DFT results

free-standing θ-Al$_2$O$_3$(100) slab (C2/m) with 6 cation layers, 2×1 slab supercell, top and bottom each binding 5 H$_2$O per 33 Å² cell, (hkl) in the 11.8 × 2.9 × 5.6 Å setting by r2SCAN+rVV10 (remark: not checked against measurements) => relative energy (bulk R$\bar{3}$c corundum plus free H$_2$O at 0 K taken as zero) -106.4 meV per cation, energy of the crystal that it was cut from relative to the bulk α (corundum, R-3c) phase 76.9 meV per cation